Computed values

Crystal  Space group  Theory  Result
Sb2F13  #2  r²SCAN+rVV10  mean Bader charge on antimony atoms 3.39 e; mean Bader charge on fluorine atoms -0.52 e
LiZnNiF6  P42nm  r²SCAN+U  mean Bader charge on lithium atoms 0.92 e; mean Bader charge on zinc atoms 1.56 e; mean Bader charge on nickel atoms 1.75 e; mean Bader charge on fluorine atoms -0.71 e
Y3ReO7  #20  DFT-r2SCAN  mean Bader charge on yttrium atoms 2.25 e; mean Bader charge on rhenium atoms 2.59 e; mean Bader charge on oxygen atoms -1.33 e
NaUCl6  #12  r²SCAN+rVV10  mean Bader charge on sodium atoms 0.89 e; mean Bader charge on uranium atoms 2.51 e; mean Bader charge on chlorine atoms -0.57 e
Li2CuAl2  #166  DFT-r2SCAN  mean Bader charge on lithium atoms 0.83 e; mean Bader charge on copper atoms -2.48 e; mean Bader charge on aluminum atoms 0.41 e
C16H20AuN4NaO4S6  #2  r²SCAN+rVV10  mean Bader charge on sulfur atoms 0.41 e
HfVTe4  #10  r²SCAN+rVV10  mean Bader charge on hafnium atoms 1.75 e; mean Bader charge on vanadium atoms 1.17 e; mean Bader charge on tellurium atoms -0.73 e
ordered Cd0.5Zn0.5Te  #8  r²SCAN+rVV10  mean Bader charge on cadmium atoms 0.59 e; mean Bader charge on zinc atoms 0.61 e; mean Bader charge on tellurium atoms -0.60 e
Ca4YSe5  #139  r²SCAN+rVV10  mean Bader charge on calcium atoms 1.47 e; mean Bader charge on yttrium atoms 1.77 e; mean Bader charge on selenium atoms -1.53 e
Zn2SeS  P3m1  DFT-r2SCAN  mean Bader charge on zinc atoms 0.90 e; mean Bader charge on selenium atoms -0.84 e; mean Bader charge on sulfur atoms -0.97 e
NiSi2  Cmce  DFT-r2SCAN  mean Bader charge on nickel atoms -0.79 e; mean Bader charge on silicon atoms 0.40 e
Ba2InF8  #12  DFT-r2SCAN  mean Bader charge on barium atoms 1.74 e; mean Bader charge on indium atoms 2.20 e; mean Bader charge on fluorine atoms -0.71 e
Y2ScAu2  P4/mbm  DFT-r2SCAN  mean Bader charge on yttrium atoms 1.66 e; mean Bader charge on scandium atoms 0.98 e; mean Bader charge on gold atoms -2.15 e
NbCuGe  #62  DFT-r2SCAN  mean Bader charge on niobium atoms 1.02 e; mean Bader charge on copper atoms -0.26 e; mean Bader charge on germanium atoms -0.76 e
Mo2CrB2  Immm  DFT-r2SCAN  mean Bader charge on molybdenum atoms 0.67 e; mean Bader charge on chromium atoms 0.53 e; mean Bader charge on boron atoms -0.94 e
Ca2Mg3Sn4  #64  DFT-r2SCAN  mean Bader charge on calcium atoms 1.38 e; mean Bader charge on magnesium atoms 1.44 e; mean Bader charge on tin atoms -1.77 e
Rh3CuGa2  #164  DFT-r2SCAN  mean Bader charge on rhodium atoms -0.52 e; mean Bader charge on copper atoms 0.23 e; mean Bader charge on gallium atoms 0.66 e
Tl3Y2PuSe6  #12  r²SCAN+rVV10  mean Bader charge on thallium atoms 0.57 e; mean Bader charge on yttrium atoms 1.95 e; mean Bader charge on plutonium atoms 1.72 e; mean Bader charge on selenium atoms -1.22 e
KCdCrF6  #163  r²SCAN+U  mean Bader charge on potassium atoms 0.92 e; mean Bader charge on cadmium atoms 1.51 e; mean Bader charge on chromium atoms 2.05 e; mean Bader charge on fluorine atoms -0.75 e
Ta5FeRu6  #71  DFT-r2SCAN  mean Bader charge on tantalum atoms 1.30 e; mean Bader charge on iron atoms 0.24 e; mean Bader charge on ruthenium atoms -1.12 e
Ca3Au8In  R3m  DFT-r2SCAN  mean Bader charge on calcium atoms 1.44 e; mean Bader charge on gold atoms -0.57 e; mean Bader charge on indium atoms 0.25 e
FrKPo2  #187  r²SCAN+rVV10  mean Bader charge on francium atoms 0.73 e; mean Bader charge on potassium atoms 0.80 e; mean Bader charge on polonium atoms -0.76 e
KCo5S8  #12  DFT-r2SCAN  mean Bader charge on potassium atoms 0.83 e; mean Bader charge on cobalt atoms 0.80 e; mean Bader charge on sulfur atoms -0.60 e
ordered Y4Sn0.5Ge2.5  #82  DFT-r2SCAN  mean Bader charge on yttrium atoms 1.61 e; mean Bader charge on tin atoms -2.07 e; mean Bader charge on germanium atoms -2.16 e
Ba3ThS7  #44  r²SCAN+rVV10  mean Bader charge on barium atoms 1.48 e; mean Bader charge on thorium atoms 2.35 e; mean Bader charge on sulfur atoms -0.97 e
BaSrPd2As2  #164  r²SCAN+rVV10  mean Bader charge on barium atoms 1.31 e; mean Bader charge on strontium atoms 1.44 e; mean Bader charge on palladium atoms -0.56 e; mean Bader charge on arsenic atoms -0.81 e
TaNb2Ru  #123  DFT-r2SCAN  mean Bader charge on tantalum atoms -0.02 e; mean Bader charge on niobium atoms 0.61 e; mean Bader charge on ruthenium atoms -1.20 e
K2HgNp3O12  #12  DFT-r2SCAN  mean Bader charge on potassium atoms 0.92 e; mean Bader charge on mercury atoms 1.09 e; mean Bader charge on neptunium atoms 2.93 e; mean Bader charge on oxygen atoms -0.98 e
LaMg8Sb6  #148  r²SCAN+rVV10  mean Bader charge on lanthanum atoms 1.51 e; mean Bader charge on magnesium atoms 1.54 e; mean Bader charge on antimony atoms -2.30 e
Sr2Au3In4Ga  #115  DFT-r2SCAN  mean Bader charge on strontium atoms 1.44 e; mean Bader charge on gold atoms -1.19 e; mean Bader charge on indium atoms 0.23 e; mean Bader charge on gallium atoms -0.24 e
CaGaSb  #62  r²SCAN+rVV10  mean Bader charge on calcium atoms 1.39 e; mean Bader charge on gallium atoms -0.25 e; mean Bader charge on antimony atoms -1.14 e
C17H10F6N2NiOS2  #2  r²SCAN+rVV10  mean Bader charge on nitrogen atoms -1.20 e; mean Bader charge on hydrogen atoms 0.16 e; mean Bader charge on nickel atoms 0.81 e; mean Bader charge on carbon atoms 0.31 e; mean Bader charge on oxygen atoms -1.20 e; mean Bader charge on sulfur atoms -0.01 e